Calculated properties

## TaCuZn$_2$ (No. 99), (110) slab, 7.9 Å thick
HISS+SOC results
work function φ: 4.36 eV

## Ca$_2$Pd$_2$In$_3$, (110) film, film thickness ~8 Å, plane indexed on the ordered lattice
BEEF-vdW results
work function φ: 3.41 eV

## ordered MoTe$_{0.25}$S$_{1.75}$ (No. 160)
SG4 results
remark: doubtful: it includes the strain energy of another functional's geometry
formation energy: -0.85 eV/atom

## Ir$_2$Pt (No. 164), (0001) slab, 20.0 Å thick
PBEsol results
work function φ: 5.74 eV

## Ca$_2$Pd$_4$SnSi$_3$ (No. 115), In$_{Sn}$ center, sublattice concentration 1/4
r²SCAN+rVV10 results
ΔE$_{sub}$: 0.01 eV

## TiNbO4 (Pmma), (100) surface, 5.8 Å film
r²SCAN+D3(BJ) results
net magnetic moment μ: 0.06 μ_B/atom

## IrPTe (No. 29)
evGW0@r²SCAN results
theoretical bandgap: 1.04 eV

## MoFeNi14 (P4/mmm), neutral Ni vacancy (site 5 of 5), 32-atom cell
PBEsol results
mean radial displacement of the defect's first coordination shell (positive outward): -0.030 Å
largest displacement of a host atom: 0.090 Å

## K$_4$H$_3$Cl (No. 65), neutral V$_{K}$ center (next to 1 Cl and 5 H), 48-atom supercell
optB86b-vdW results
theoretical width of the largest electronic gap close to E$_F$: 3.809 eV
theoretical gap between the highest occupied and lowest unoccupied levels: 0.000 eV

## LaIrSiP (P4/nmm), Co substituting for Ir, 1 in 8
r2SCAN results
ΔE$_{sub}$: 1.33 eV

## Zr2TiSn2Se10 (C2/m)
N12 results
remark: doubtful: it includes the strain energy of another functional's geometry
formation energy: -0.81 eV/atom

## Mg2AgInS4 (Cm)
PET-MAD-S 1.6 (machine-learned potential) results
bulk elastic modulus: 53 GPa